Within DFT (r2SCAN), an O atom (bonded to 3 In and 1 Zn; 2.58 Å from the defect) at an O vacancy holding one H (charge +1; as H on metal; the missing O was bonded to 2 Ga and 1 Zn; nearest metals Ga at 1.8 Å, Ga at 2.0 Å, Zn at 2.7 Å, Zn at 2.9 Å and Zn at 3.2 Å) in amorphous InGaZnO4 (cooled at 3 K/ps) (remark: such values missed their lab check; a learned potential made the glass) is found to have a quadrupole coupling C_Q of ¹⁷O of 1.82 MHz and a field-gradient asymmetry η of 0.84.